Calculated properties

| formula | case | functional | shortest adsorbate-surface Mo-Mo bond length [Å] | smallest bond length between F of the adsorbate and Mo of the surface [Å] | smallest bond length between O of the adsorbate and Mo of the surface [Å] | longest Mo–F bond in the adsorbed species [Å] | r(Mo–O) within the adsorbate [Å] |
|---|---|---|---|---|---|---|---|
| MoOF4* on NH-precovered Mo(110), 10.7 NH nm⁻² | supercell area of 1.12 nm² | rev-vdW-DF2 | 2.81 | 2.15 | 2.07 | 2.18 | 2.09 |